- Sc2TiO5 (No. 36): r2SCAN meta-GGA (remark: signs depend on the cell's orientation) 51 component of the linear electro-optic tensor r -3.47 pm/V, 33 component of the linear electro-optic tensor r -1.50 pm/V, 13 component of the linear electro-optic tensor r -0.76 pm/V, 42 component of the linear electro-optic tensor r 0.20 pm/V, 23 component of the linear electro-optic tensor r -0.19 pm/V